[r2SCAN] Pd7Ni3 (space group C2/m, no. 12): calculated energy gap = 0.00 eV
[r2SCAN+rVV10] Ba2HoInSe5 (space group Cmc21) (remark: 4f moments left out): net magnetization = 0.00 μ_B/atom
[an estimate of Ce³⁺'s light (r2SCAN+U ΔSCF and a learned potential's force constants, scaled to measurement)] Al14Ca11O32 (space group C2, no. 5): estimated Ce³⁺ 5d–4f photoluminescence (PL) energy = 2.23 eV
[r2SCAN] Nb2TaN3 (space group P-62m, no. 189): shear modulus = 183 GPa, E-modulus = 457 GPa
[PBEsol] rocksalt vanadium carbide: formation energy from the elements = -0.52 eV atom⁻¹ [expt.: formation enthalpy -101 kJ/mol (298 K)]
[LDA] Rh6SrAs4 (space group P-6m2, no. 187): formation energy from the elements = -0.67 eV atom⁻¹
[r2SCAN] Nb3Ta4C6 (space group R3, no. 146): atomic volume = 12.0 Å^3/atom
[r2SCAN+U+rVV10] NiSr2F6 (space group Pbca, no. 61): largest atomic magnetic moment = 1.72 μ_B, magnetic polarization J = 0.00 T, energy by which FM order is favored over the best competing order = -25 meV per magnetic atom
[r2SCAN] Ni2CuB2 (space group P-3m1): formation energy from the elements = -0.02 eV atom⁻¹
[r2SCAN+rVV10] WAcLa2O6Cl3 (space group P2_1/m, no. 11): atomic volume = 16.4 Å^3/atom
[DD-RSH-CAM] Mg25Cs2H52 (space group C2/m, no. 12): calculated Eg (DD-RSH-CAM) = 5.09 eV
[r2SCAN] Ca3Gd9Al13Si7O44N4 (space group C2): formation energy from the elements = -3.25 eV atom⁻¹
[r2SCAN+rVV10] Eu2La3K (space group P-3m1, no. 164): weighted surface energy γ̄ (Wulff shape) = 0.43 J/m^2, Wulff area ratio A_{hkl}/A_total for the dominant form = 51 %, flatness of the crystal's equilibrium form = 2.13, elongation of the equilibrium morphology = 1, sphericity of the Wulff shape = 0.82, formation energy E_f of 5 nm NPs = 0.225 eV atom⁻¹
[r2SCAN] Ir4LuB4 (space group I4_1/acd, no. 142): calculated energy gap = 0.00 eV
[r2SCAN+rVV10, against HSE06's band edges] Mg4TeSe3 (space group R-3m, no. 166), H at an interstitial site (H_i): H⁺ interstitial formation energy at the valence band edge = 1.35 eV
[r2SCAN] Re4Al5Zn3O11N5 (space group R3m, no. 160): bulk modulus K = 235 GPa
[r2SCAN] PtNi6Ge (space group P4/mmm, no. 123): largest atomic magnetic moment = 0.73 μ_B, magnetic polarization J = 0.43 T, magnitude of the spin polarization at the Fermi level = 69 %, energy by which FM order is favored over the best competing order = 18 meV per magnetic atom
[r2SCAN+rVV10] Ca5Te4S (space group R-3m, no. 166): bulk modulus K = 45 GPa
[r2SCAN+rVV10] YLa2O3 (space group P-3m1, no. 164): atomic volume = 15.8 Å^3/atom
[r2SCAN] Ac3O6B (space group Cmc2_1, no. 36): formation energy from the elements = -3.37 eV atom⁻¹
[HSE06] Ta3O6N (space group Cm, no. 8): atomic volume = 13.7 Å^3/atom
[r2SCAN+rVV10] Ho3PON4 (space group I4/mcm, no. 140) (remark: 4f moments left out): net magnetization = 0.00 μ_B/atom
[r2SCAN] Ti2SiN (space group P6_3/mmc, no. 194): atomic volume = 12.2 Å^3/atom
[an estimate of Ce³⁺'s light (r2SCAN+U ΔSCF and a learned potential's force constants, scaled to measurement)] GaMgBaLiSiN4 (space group I-4, no. 82): estimated Ce³⁺ 5d–4f photoluminescence (PL) energy = 1.88 eV